First-principles data

compound  system  functional  remark  result
amorphous In-Ga-O with In:Ga = 1:2  O atom (bonded to 2 In and 1 Ga at 1.82 to 2.21 Å), defect-free, quenched sample 8  r²SCAN with semicore states  such values missed their lab check; a learned potential made the glass  ¹⁷O quadrupole coupling constant (C_Q) 5.29 MHz
amorphous In-Ga oxide (In:Ga = 1:1)  O atom (bonded to 4 In; 3.28 Å from the defect) at an O vacancy (charge 0; the missing O was bonded to 3 In and 1 Ga; nearest metals Ga at 1.6 Å, In at 2.1 Å, In at 2.3 Å, In at 2.6 Å and In at 3.2 Å)  LAK on r²SCAN geometries  such values missed their lab check; a learned potential made the glass; the sign means little, as η is near 1  ¹⁷O quadrupole coupling constant (C_Q) 2.74 MHz
amorphous Ga-Zn oxide (Ga:Zn = 1:1)  O atom (bonded to 1 Ga and 2 Zn; 2.83 Å from the defect) at an O vacancy holding one H (charge +1; as H on metal; the missing O was bonded to 3 Ga; nearest metals Ga at 1.9 Å, Ga at 2.4 Å, Ga at 2.8 Å, Zn at 2.9 Å and Zn at 3.4 Å)  HSE06 on r²SCAN geometries  such values missed their lab check; a learned potential made the glass  ¹⁷O quadrupole coupling constant (C_Q) 4.74 MHz
amorphous In-Ga-Zn oxide (In:Ga:Zn = 1:2:1)  O atom (bonded to 1 In and 2 Ga at 1.84 to 2.26 Å), defect-free, quenched sample 5  r²SCAN with semicore states  such values missed their lab check; a learned potential made the glass  ¹⁷O quadrupole coupling constant (C_Q) 6.05 MHz
a-InGaZnO (In:Ga:Zn = 3:2:1)  O atom (bonded to 1 In, 1 Ga and 1 Zn; 3.46 Å from the defect) at an O vacancy (charge +2; the missing O was bonded to 1 In, 2 Ga and 1 Zn; nearest metals In at 2.3 Å, Ga at 2.3 Å, Ga at 2.4 Å, Zn at 2.9 Å and Ga at 3.0 Å)  HSE06 on r²SCAN geometries  such values missed their lab check; a learned potential made the glass; the sign means little, as η is near 1  ¹⁷O quadrupole coupling constant (C_Q) 4.53 MHz
amorphous form of Ga₂O₃  O atom (bonded to 3 Ga; 3.01 Å from the defect) at interstitial H (charge -1; as a hydroxyl; nearest metals Ga at 2.3 Å, Ga at 2.3 Å, Ga at 2.4 Å, Ga at 2.5 Å and Ga at 2.9 Å)  DFT-r2SCAN  such values missed their lab check; a learned potential made the glass; metals trap two of the electrons; includes a lasting rearrangement of the glass  ¹⁷O quadrupole coupling constant (C_Q) 6.02 MHz; η (EFG) 0.22
amorphous In-Ga-O with In:Ga = 1:5  O atom (bonded to 1 In and 2 Ga; 3.11 Å from the defect) at interstitial H (charge -1; as a hydroxyl; nearest metals Ga at 2.6 Å, In at 2.7 Å, Ga at 2.8 Å, Ga at 3.1 Å and Ga at 3.2 Å)  HSE06 on r²SCAN geometries  such values missed their lab check; a learned potential made the glass; metals trap two of the electrons, and in HSE06 such forms are almost never as stable as charge +1; includes a lasting rearrangement of the glass  ¹⁷O quadrupole coupling constant (C_Q) 4.39 MHz
a-InGaZnO (In:Ga:Zn = 2:1:3)  O atom (bonded to 2 In and 2 Zn at 1.97 to 2.23 Å), defect-free, quenched sample 6  r²SCAN with semicore states  such values missed their lab check; a learned potential made the glass  ¹⁷O quadrupole coupling constant (C_Q) -1.85 MHz
amorphous Ga-Zn oxide (Ga:Zn = 1:2)  O atom (bonded to 1 Ga and 3 Zn at 1.86 to 2.19 Å), defect-free, quenched sample 7  LAK on r²SCAN geometries  such values missed their lab check; a learned potential made the glass; the sign means little, as η is near 1  ¹⁷O quadrupole coupling constant (C_Q) 3.02 MHz
a-InGaZnO (In:Ga:Zn = 10:1:1)  O atom (neighbours Zn at 1.99 Å (which has 4 O), In at 2.10 Å (6 O), In at 2.11 Å (6 O), In at 2.21 Å (4 O); 2.76 Å from the defect) at an O vacancy holding one H (charge -1; as H on metal; the missing O was bonded to 4 In; nearest metals In at 2.0 Å, In at 2.0 Å, In at 2.5 Å, In at 2.5 Å and Zn at 3.4 Å)  HSE06 on r²SCAN geometries  such values missed their lab check; a learned potential made the glass; it may ionize in a larger cell; metals trap two of the electrons, and in HSE06 such forms are almost never as stable as charge +1  ¹⁷O quadrupole coupling constant (C_Q) 1.79 MHz; η (EFG) 0.32
amorphous Ga-Zn oxide (Ga:Zn = 2:1)  O atom (bonded to 2 Ga and 1 Zn at 1.87 to 1.94 Å), defect-free, quenched sample 7  r²SCAN with semicore states  such values missed their lab check; a learned potential made the glass  ¹⁷O quadrupole coupling constant (C_Q) 6.44 MHz
amorphous Ga-Zn oxide (Ga:Zn = 5:1)  O atom (bonded to 2 Ga and 1 Zn at 1.88 to 2.01 Å), defect-free, quenched sample 3  r²SCAN with semicore states  such values missed their lab check; a learned potential made the glass; the sign means little, as η is near 1  ¹⁷O quadrupole coupling constant (C_Q) -3.25 MHz
a-InGaZnO (In:Ga:Zn = 3:1:1)  O atom (bonded to 4 In at 2.13 to 2.25 Å), defect-free, quenched sample 8  r²SCAN with semicore states  such values missed their lab check; a learned potential made the glass; the sign means little, as η is near 1  ¹⁷O quadrupole coupling constant (C_Q) 2.67 MHz
a-InGaZnO (In:Ga:Zn = 1:3:2)  O atom (bonded to 3 Ga; 2.97 Å from the defect) at an O vacancy holding one H (charge +1; as H on metal; the missing O was bonded to 1 Ga and 3 Zn; nearest metals Zn at 1.9 Å, Zn at 1.9 Å, Ga at 2.4 Å, Zn at 3.0 Å and Ga at 3.4 Å)  DFT-r2SCAN  such values missed their lab check; a learned potential made the glass  ¹⁷O quadrupole coupling constant (C_Q) -3.86 MHz; η (EFG) 0.87
amorphous In-Ga-O with In:Ga = 2:1  O atom (bonded to 3 In and 1 Ga; 3.13 Å from the defect) at interstitial H (charge +1; as a hydroxyl; nearest metals In at 2.5 Å, In at 2.5 Å, In at 2.6 Å, In at 2.9 Å and Ga at 3.0 Å)  HSE06 on r²SCAN geometries  such values missed their lab check; a learned potential made the glass  ¹⁷O quadrupole coupling constant (C_Q) 2.21 MHz
a-InGaZnO (In:Ga:Zn = 1:4:1)  O atom (bonded to 1 In, 1 Ga and 1 Zn at 1.84 to 2.26 Å), defect-free, quenched sample 5  LAK on r²SCAN geometries  such values missed their lab check; a learned potential made the glass  ¹⁷O quadrupole coupling constant (C_Q) 4.84 MHz